Na2Au3TlAs2 in R-3m
functional: r2SCAN
zz component of the As electric-field-gradient tensor in its principal axis system: 0.22 ×10²¹ V/m²
magnitude of the As quadrupole coupling constant: 1.64 MHz
highest As NQR frequency: 0.818 MHz

C20H15AuN2Sn in No. 15
functional: r2SCAN+rVV10
zz component of the Au electric-field-gradient tensor in its principal axis system: -92.1 ×10²¹ V/m²
η_Q(Au): 0.13

BaCaAuN in No. 63
functional: r2SCAN
zz component of the Au electric-field-gradient tensor in its principal axis system: 10.8 ×10²¹ V/m²
η_Q(Au): 0.73
magnitude of the Au quadrupole coupling constant: 143 MHz
highest Au NQR frequency: 77.4 MHz

PtZn4 in I4/m
functional: r2SCAN
zz component of the Pt electric-field-gradient tensor in its principal axis system: 6.29 ×10²¹ V/m²
η_Q(Pt): 0.00